Relaxed structures from a DFT study of cyclo[CH2CH2CH2CHCHCH] adsorbed on Si/Ti-terminated Ti5Si3(0001)

They can include metastable forms and reference structures, such as a clean host or a free molecule. Learned potentials proposed many of the starting structures, and made any amorphous part.

A slab (C6H9Si36Ti54, net moment 2.2 μB), relaxed in rev-vdW-DF2 with the first 48 atoms held:
105
Lattice="12.894 0 0 -6.447 11.1665 0 0 0 25" pbc="T T F"
Si 6.447 0.807 6
Si 2.525 1.458 6
Si 10.369 1.458 6
Ti 0 1.858 6
Ti 4.838 2.793 6
Ti 8.056 2.793 6
Si 0 4.529 6
Si 3.922 5.18 6
Si 8.972 5.18 6
Ti 6.447 5.58 6
Ti -1.609 6.515 6
Ti 1.609 6.515 6
Si 6.447 8.251 6
Si -2.525 8.902 6
Si 2.525 8.902 6
Ti 0 9.303 6
Ti -4.838 10.237 6
Ti 4.838 10.237 6
Ti 4.298 0 7.276
Ti 8.596 0 7.276
Ti -2.149 3.722 7.276
Ti 2.149 3.722 7.276
Ti -4.298 7.444 7.276
Ti 4.298 7.444 7.276
Ti 1.609 0.929 8.552
Ti 11.285 0.929 8.552
Ti 6.447 1.864 8.552
Si 3.922 2.264 8.552
Si 8.972 2.264 8.552
Si 0 2.915 8.552
Ti 4.838 4.651 8.552
Ti 8.056 4.651 8.552
Ti 0 5.586 8.552
Si -2.525 5.987 8.552
Si 2.525 5.987 8.552
Si 6.447 6.637 8.552
Ti -1.609 8.373 8.552
Ti 1.609 8.373 8.552
Ti 6.447 9.308 8.552
Si -3.922 9.709 8.552
Si 3.922 9.709 8.552
Si 0 10.36 8.552
Ti 4.298 0 9.829
Ti 8.596 0 9.829
Ti -2.149 3.722 9.829
Ti 2.149 3.722 9.829
Ti -4.298 7.444 9.829
Ti 4.298 7.444 9.829
Ti 0.01 1.832 11.01
Ti 4.866 10.242 11.01
Ti -4.893 10.269 11.042
Si 6.446 0.783 11.072
Si 2.561 1.478 11.133
Si 10.343 1.473 11.148
Ti 4.872 2.807 11.076
Ti 8.029 2.809 11.088
Si 0.002 4.48 11.142
Si 3.914 5.185 11.053
Si 8.992 5.192 11.072
Ti 6.452 5.544 11.076
Ti -1.586 6.537 11.094
Ti 1.591 6.526 11.084
Si 6.448 8.21 11.133
Si -2.58 8.934 11.116
Si 2.568 8.925 11.142
Ti -0.008 9.271 11.094
Ti 4.335 0.022 12.532
Ti 8.532 0.045 12.539
Ti 2.228 3.774 12.526
Ti 10.674 3.755 12.539
Ti 4.292 7.35 12.526
Ti 8.595 7.401 12.532
Si 0.008 3.032 13.416
Si 3.825 9.644 13.416
Ti 6.458 1.841 13.468
Ti 4.827 4.658 13.456
Ti 8.082 4.654 13.468
Ti -0.002 5.646 13.468
Ti 1.557 8.345 13.468
Ti -1.628 8.384 13.483
Si -3.945 9.722 13.517
Ti 11.582 0.757 13.585
Ti 1.542 0.951 13.569
Ti 6.394 9.356 13.569
Si 3.959 2.282 13.675
Si 8.953 2.276 13.699
Si -2.491 6.019 13.73
Si 6.45 6.597 13.675
Si -0.011 10.314 13.73
Si 2.48 6.013 13.758
H 2.188 0.411 15.334
H 7.185 9.066 15.334
C 0.088 1.379 15.509
C 5.297 10.401 15.508
C 11.72 0.677 15.689
H 0.035 2.424 15.831
H 4.365 9.924 15.831
C 1.347 0.703 16.055
C 6.511 9.648 16.055
H 10.87 1.168 16.171
H 1.873 1.413 16.712
H 6.159 8.838 16.712
C -5.429 10.578 16.815
H -4.499 10.042 17.066
H -5.92 10.862 17.761

A slab (C6H9Si36Ti54, net moment 3 μB), relaxed in rev-vdW-DF2 with the first 48 atoms held:
105
Lattice="12.894 0 0 -6.447 11.1665 0 0 0 25" pbc="T T F"
Si 6.447 0.807 6
Si 2.525 1.458 6
Si 10.369 1.458 6
Ti 0 1.858 6
Ti 4.838 2.793 6
Ti 8.056 2.793 6
Si 0 4.529 6
Si 3.922 5.18 6
Si 8.972 5.18 6
Ti 6.447 5.58 6
Ti -1.609 6.515 6
Ti 1.609 6.515 6
Si 6.447 8.251 6
Si -2.525 8.902 6
Si 2.525 8.902 6
Ti 0 9.303 6
Ti -4.838 10.237 6
Ti 4.838 10.237 6
Ti 4.298 0 7.276
Ti 8.596 0 7.276
Ti -2.149 3.722 7.276
Ti 2.149 3.722 7.276
Ti -4.298 7.444 7.276
Ti 4.298 7.444 7.276
Ti 1.609 0.929 8.552
Ti 11.285 0.929 8.552
Ti 6.447 1.864 8.552
Si 3.922 2.264 8.552
Si 8.972 2.264 8.552
Si 0 2.915 8.552
Ti 4.838 4.651 8.552
Ti 8.056 4.651 8.552
Ti 0 5.586 8.552
Si -2.525 5.987 8.552
Si 2.525 5.987 8.552
Si 6.447 6.637 8.552
Ti -1.609 8.373 8.552
Ti 1.609 8.373 8.552
Ti 6.447 9.308 8.552
Si -3.922 9.709 8.552
Si 3.922 9.709 8.552
Si 0 10.36 8.552
Ti 4.298 0 9.829
Ti 8.596 0 9.829
Ti -2.149 3.722 9.829
Ti 2.149 3.722 9.829
Ti -4.298 7.444 9.829
Ti 4.298 7.444 9.829
Ti -1.57 6.543 11.03
Ti 1.565 6.537 11.033
Ti -0.001 9.271 11.03
Si 6.446 0.76 11.121
Si 2.547 1.466 11.074
Si 10.347 1.47 11.079
Ti 0.002 1.821 11.084
Ti 4.859 2.805 11.084
Ti 8.033 2.811 11.09
Si 0 4.496 11.149
Si 3.875 5.205 11.122
Si 9.022 5.209 11.126
Ti 6.45 5.551 11.088
Si 6.451 8.226 11.077
Si -2.553 8.921 11.105
Si 2.55 8.919 11.142
Ti -4.865 10.253 11.083
Ti 4.867 10.252 11.082
Ti 4.252 0.009 12.539
Ti 8.64 0.02 12.533
Ti 2.145 3.658 12.53
Ti 10.761 3.667 12.536
Ti 4.347 7.473 12.529
Ti 8.571 7.48 12.536
Ti 1.627 0.92 13.466
Ti 11.274 0.931 13.469
Ti 6.453 1.89 13.471
Ti 4.88 4.627 13.451
Ti 8.059 4.646 13.482
Si -2.536 5.973 13.499
Si 2.565 5.956 13.49
Ti -1.503 8.324 13.466
Ti 6.452 9.296 13.468
Si 0.001 10.396 13.524
Ti 0.054 5.629 13.618
Ti 1.518 8.315 13.556
Si 3.962 2.279 13.716
Si 8.944 2.283 13.716
Si 0.007 2.872 13.694
Si 6.457 6.597 13.714
Si -3.93 9.711 13.703
Si 3.942 9.715 13.679
C 0.006 7.468 15.272
H -0.946 8.048 15.463
H 1.549 9.11 15.465
H 3.14 7.407 15.741
H -1.231 5.712 15.814
C -0.215 6.123 15.856
C 1.146 8.208 16.022
C 0.766 5.365 16.417
H 2.905 5.266 16.521
C 2.355 7.377 16.51
H 0.519 4.345 16.727
C 2.077 5.907 16.874
H 0.669 8.728 16.87
H 2.785 7.897 17.381
H 2.079 5.779 17.974

A slab (C6H9Si36Ti54, net moment 0.1 μB), relaxed in rev-vdW-DF2 with the first 48 atoms held:
105
Lattice="12.894 0 0 -6.447 11.1665 0 0 0 25" pbc="T T F"
Si 6.447 0.807 6
Si 2.525 1.458 6
Si 10.369 1.458 6
Ti 0 1.858 6
Ti 4.838 2.793 6
Ti 8.056 2.793 6
Si 0 4.529 6
Si 3.922 5.18 6
Si 8.972 5.18 6
Ti 6.447 5.58 6
Ti -1.609 6.515 6
Ti 1.609 6.515 6
Si 6.447 8.251 6
Si -2.525 8.902 6
Si 2.525 8.902 6
Ti 0 9.303 6
Ti -4.838 10.237 6
Ti 4.838 10.237 6
Ti 4.298 0 7.276
Ti 8.596 0 7.276
Ti -2.149 3.722 7.276
Ti 2.149 3.722 7.276
Ti -4.298 7.444 7.276
Ti 4.298 7.444 7.276
Ti 1.609 0.929 8.552
Ti 11.285 0.929 8.552
Ti 6.447 1.864 8.552
Si 3.922 2.264 8.552
Si 8.972 2.264 8.552
Si 0 2.915 8.552
Ti 4.838 4.651 8.552
Ti 8.056 4.651 8.552
Ti 0 5.586 8.552
Si -2.525 5.987 8.552
Si 2.525 5.987 8.552
Si 6.447 6.637 8.552
Ti -1.609 8.373 8.552
Ti 1.609 8.373 8.552
Ti 6.447 9.308 8.552
Si -3.922 9.709 8.552
Si 3.922 9.709 8.552
Si 0 10.36 8.552
Ti 4.298 0 9.829
Ti 8.596 0 9.829
Ti -2.149 3.722 9.829
Ti 2.149 3.722 9.829
Ti -4.298 7.444 9.829
Ti 4.298 7.444 9.829
Ti 8.021 2.804 11.022
Ti 6.438 5.553 11.021
Ti 0.004 9.249 11.05
Si 2.56 1.478 11.113
Si 10.316 1.483 11.13
Ti -0.01 1.817 11.08
Ti 4.877 2.812 11.102
Si 0.01 4.484 11.098
Si 3.886 5.2 11.068
Ti -1.573 6.518 11.086
Ti 1.578 6.523 11.084
Si 6.445 8.205 11.131
Si -2.538 8.905 11.062
Si 2.543 8.903 11.059
Ti -4.861 10.243 11.095
Ti 4.858 10.252 11.091
Si 6.451 0.756 11.165
Si 8.999 5.194 11.152
Ti -2.121 3.747 12.537
Ti -4.226 7.488 12.536
Ti 4.234 7.467 12.529
Ti -2.176 11.108 12.524
Ti 2.172 11.08 12.523
Ti 2.179 3.729 12.559
Ti 4.941 4.672 13.38
Ti 1.605 8.358 13.447
Ti 1.606 0.922 13.463
Ti 11.311 0.913 13.477
Si 9.018 2.213 13.489
Ti 0.005 5.549 13.479
Si 6.457 6.714 13.473
Ti -1.62 8.36 13.456
Ti 6.447 9.345 13.482
Ti 6.439 1.91 13.61
Si 3.928 2.194 13.645
Ti 7.884 4.544 13.608
Si -0.007 10.302 13.592
Si 0.012 2.879 13.68
Si -2.502 5.991 13.685
Si 2.503 5.994 13.7
Si 3.967 9.72 13.744
Si -3.964 9.734 13.75
C 6.165 3.862 15.132
H 5.452 4.728 15.324
H 7.059 1.028 15.397
C 5.426 2.565 15.414
C 7.505 4.067 15.681
H 7.782 5.142 15.784
H 4.507 2.737 15.988
C 6.283 1.502 16.082
H 5.656 0.655 16.397
H 8.989 2.649 16.369
C 8.087 3.161 16.752
C 7.083 2.114 17.245
H 8.431 3.77 17.605
H 7.611 1.317 17.792
H 6.365 2.573 17.945

A slab (C6H9Si36Ti54, net moment 3.7 μB), relaxed in rev-vdW-DF2 with the first 48 atoms held:
105
Lattice="12.894 0 0 -6.447 11.1665 0 0 0 25" pbc="T T F"
Si 6.447 0.807 6
Si 2.525 1.458 6
Si 10.369 1.458 6
Ti 0 1.858 6
Ti 4.838 2.793 6
Ti 8.056 2.793 6
Si 0 4.529 6
Si 3.922 5.18 6
Si 8.972 5.18 6
Ti 6.447 5.58 6
Ti -1.609 6.515 6
Ti 1.609 6.515 6
Si 6.447 8.251 6
Si -2.525 8.902 6
Si 2.525 8.902 6
Ti 0 9.303 6
Ti -4.838 10.237 6
Ti 4.838 10.237 6
Ti 4.298 0 7.276
Ti 8.596 0 7.276
Ti -2.149 3.722 7.276
Ti 2.149 3.722 7.276
Ti -4.298 7.444 7.276
Ti 4.298 7.444 7.276
Ti 1.609 0.929 8.552
Ti 11.285 0.929 8.552
Ti 6.447 1.864 8.552
Si 3.922 2.264 8.552
Si 8.972 2.264 8.552
Si 0 2.915 8.552
Ti 4.838 4.651 8.552
Ti 8.056 4.651 8.552
Ti 0 5.586 8.552
Si -2.525 5.987 8.552
Si 2.525 5.987 8.552
Si 6.447 6.637 8.552
Ti -1.609 8.373 8.552
Ti 1.609 8.373 8.552
Ti 6.447 9.308 8.552
Si -3.922 9.709 8.552
Si 3.922 9.709 8.552
Si 0 10.36 8.552
Ti 4.298 0 9.829
Ti 8.596 0 9.829
Ti -2.149 3.722 9.829
Ti 2.149 3.722 9.829
Ti -4.298 7.444 9.829
Ti 4.298 7.444 9.829
Ti -0.004 1.805 11.034
Ti -4.875 10.262 11.035
Ti 4.86 10.256 11.03
Si 6.451 0.782 11.078
Si 10.338 1.474 11.109
Ti 4.871 2.811 11.083
Ti 8.029 2.81 11.083
Si 0 4.47 11.126
Si 3.901 5.195 11.082
Si 8.996 5.192 11.08
Ti 6.45 5.551 11.083
Ti -1.582 6.526 11.085
Ti 1.582 6.527 11.089
Si 6.446 8.225 11.127
Si -2.568 8.928 11.119
Si 2.564 8.926 11.119
Ti 0.001 9.277 11.084
Si 2.555 1.474 11.15
Ti 4.345 0.03 12.534
Ti 8.57 0.033 12.54
Ti 2.202 3.737 12.536
Ti 10.7 3.728 12.535
Ti 4.309 7.405 12.533
Ti 8.591 7.398 12.533
Ti 11.371 0.874 13.479
Ti 6.462 1.853 13.467
Si 0.003 2.939 13.503
Ti 4.837 4.664 13.47
Ti 8.063 4.655 13.467
Ti 0.006 5.593 13.48
Ti -1.569 8.352 13.451
Ti 1.598 8.362 13.474
Ti 6.466 9.447 13.512
Si -3.886 9.69 13.514
Si 3.901 9.693 13.539
Ti 1.603 0.878 13.613
Si 3.965 2.283 13.689
Si 8.963 2.272 13.702
Si -2.487 6.001 13.705
Si 2.499 6.006 13.708
Si 6.452 6.626 13.686
Si 0.009 10.321 13.712
C 6.411 11.144 15.31
H 6.516 8.84 15.373
H 11.895 0.534 15.502
H 0.968 1.9 15.774
C 1.068 0.808 15.854
C 6.314 9.766 16.009
H -3.717 9.367 16.149
H 5.278 9.606 16.34
C 2.206 0.296 16.403
H 3.019 0.976 16.666
C -4.192 10.043 16.883
C 7.276 9.578 17.194
H 7.269 8.522 17.503
H -3.564 9.992 17.787
H 6.89 10.172 18.04
